First-principles data

crystal  symmetry  method  remark  ΔH_mix relative to HfSe2 (P21/c) and TiSe2 (P21/c) [meV per atom]
triclinic ordered Hf0.75Ti0.25Se2  P1, #1  SCAN  doubtful: it includes the strain energy of another functional's geometry  7.470